Simulation summary

EAM (force field) predicts that intermetallic Zr2PdAl3 in R-3m (+3% uniaxial strain parallel to [1-100]) (remark: doubtful: it relaxed to a cell whose proportions differ from the given one's by over 8%; without LO-TO splitting) has a highest Γ-point phonon frequency of 381 1/cm. OFR2 gives intermetallic Nb4Mo3Pt in Pmmm a DOS within ~0.2 eV of E_F of 0.700 states/eV per atom. HISS+SOC predicts that Y3Cu2Ag in P4/mmm has a DOS within ~0.2 eV of E_F of 0.495 states/eV per atom. optB86b-vdW predicts that intermetallic Au3Zn in P-6m2 has a C13 of 121.3 GPa, a C33 of 212.2 GPa, a C44 of 32.43 GPa, a Poisson's ratio from the Hill-averaged bulk and shear moduli of 0.416, a speed of sound (longitudinal, polycrystalline) of 3.269 km s⁻¹ and a polycrystalline shear wave velocity of 1.238 km s⁻¹.